Calculated properties

PBEsol predicts that IrCo$_4$ (C2/m) (-1.6% [100] uniaxial strain) has an average volume per atom of 11.1 Å³/atom.